Simulation summary

monoclinic HfO<sub>2</sub> (P2<sub>1</sub>/c), Au at the Hf position (Au<sub>Hf</sub>), net spin 0 μB at charge -1 and 1 μB at charge -2 by hybrid DFT (HSE06) → configuration-coordinate difference ΔQ between the q = -1 and q = -2 equilibrium geometries 2.48 amu^½ Å, max. atomic displacement, -1/-2 0.17 Å
(0001)-oriented α-Al<sub>2</sub>O<sub>3</sub> with a hydroxylated surface (15.3 bridging OH sites/nm²), band of the bend of OH bonded to two Al (the highest in wavenumber of 4 such; one mode per cell) at the reacting site before the step O-H* + SiMe3Cl → O-SiMe3* + HCl, 1.4 nm² cell by HSE06-D3(BJ) (remark: not checked against measurements) → absolute IR intensity A per cell (E-field perpendicular to the surface) 12 km/mol
amorphous WO<sub>3</sub> surface (4.1 OH nm⁻²) representing the native oxide on W compared with the amorphous SiO<sub>2</sub> surface (4.1 OH nm⁻²), initial uptake of dichlorobis(cyclopentadienyl)hafnium with no inhibitor, precursor at 10 Pa by transition-state theory on ωB97M-V//r2SCAN+rVV10 (no better than guessing on published processes) (remark: r2SCAN+rVV10 missed its lab check on sticking probabilities; first steps on ideal surfaces, not a film's selectivity; one patch of a glass that a learned potential made; the reference surface relaxed to a lower form; the slab has a lower form; this approach missed its lab check on selectivity; uptake on SiO2 may be too low; uptake on oxidised W may be too low) → log10 of the uptake rate on oxidised W over that on SiO<sub>2</sub> at 250 °C -0.2, log10 of the uptake rate on oxidised W over that on SiO<sub>2</sub> at 350 °C 0.0
H-terminated Ge(110) except at the reaction site, reaction H2O(g) → OH* + H* (dissociative adsorption) at two bonded surface atoms (bare Ge and bare Ge), 1.36 nm² cell by rev-vdW-DF2//r2SCAN+rVV10 (remark: not checked against measurements) → precursor-state adsorption energy before reaction (negative = bound) -0.59 eV, energy of the product relative to the separated reactants -1.04 eV
amorphous In-Ga-Zn oxide (In:Ga:Zn = 4:2:3), O atom (of a hydroxyl; neighbours Ga at 2.11 Å (which has 6 O), In at 2.18 Å (6 O), In at 2.51 Å (6 O); H at 1.008 Å; 1.01 Å from the defect) at interstitial H (charge +1; as a hydroxyl; nearest metals Ga at 2.5 Å, In at 2.5 Å, In at 2.6 Å, Ga at 2.7 Å and In at 2.8 Å) by r2SCAN ΔSCF (remark: a learned potential made the glass; without the cell's charged background, about 0.2 eV higher per unit of positive charge) → O 1s binding energy relative to the average for oxygen in the defect-free film 0.95 eV
reaction CF3C(O)2CHC(CF3)O* → hfac* + O* on Ir(211), hfac: hexafluoroacetylacetonate by RPBE//rev-vdW-DF2 → E<sub>TS</sub> − E<sub>IS</sub>, with the adsorbed reactant as initial state 1.06 eV
the gas-phase dissociation Si(CF3)Cl3⁻ → SiCl3⁻ + CF3 by ωB97M-V//ωB97X-D3(BJ) (remark: not checked against measurements) → 0 K dissociation energy 1.54 eV
amorphous MoO<sub>3</sub>, OH coverage 4.1 nm⁻² (native MoOx model), tetrakis(dimethylamido)hafnium adsorbed on a full inhibitor layer of (dimethylamino)trimethylsilane (bound by SiMe3(NMe2) + H* → SiC3H9* + C2H7N; 2.7 per nm²), less one molecule per cell,, 1.46 nm² cell by r2SCAN+rVV10 (remark: one patch of a glass that a learned potential made) → closest approach of the molecule's Hf to any surface O atom 2.18 Å, z(Hf, precursor) − z(top heavy atom, undisturbed layer) -0.8 Å, net charge of the adsorbed molecule by Bader charge analysis 0.94 e
F⁻-assisted aqueous reaction Si(NH<sub>2</sub>)<sub>3</sub>-NHSiH<sub>3</sub> + H2O (Si–N cleavage, silicon nitride cluster model), 3 further explicit waters, etchant at 1 mol/L, associative path by r2SCAN-D4/SMD//B3LYP-D4 (remark: this method missed its lab check) → ΔG(separated reactants → product complex) at 25 °C -21.6 kJ mol⁻¹
V–Fe pair (neutral atoms, isolated), lowest electronic state found, classical scattering by the repulsive part of the potential, by centre-of-mass energy by scalar-relativistic PBE0 (remark: not checked against measurements) → MTCS at 100 eV 2.78 Å², MTCS at 300 eV 1.76 Å², MTCS at 1000 eV 0.989 Å², MTCS at 3000 eV 0.509 Å²
neutral Si–N hydrolysis of Si(NH<sub>2</sub>)<sub>2</sub>F-NHSiH<sub>3</sub> (Si3N4 cluster model) in water, no further explicit waters, etchant at 1 mol/L, associative path by ωB97M-V/C-PCM//B3LYP-D4 (remark: this method missed its lab check) → ΔG(separated reactants → product complex) at 25 °C -24.0 kJ mol⁻¹
gas-phase ion-pair formation e⁻ + Ni(EtCp)H → Ni(EtCp)⁺ + H⁻ + e⁻ by B2GP-PLYP-D3(BJ)//ωB97X-D3(BJ) (remark: not checked against measurements; a ground state's spin is unsure) → E<sub>th</sub> (thermochemical, 0 K) 8.93 eV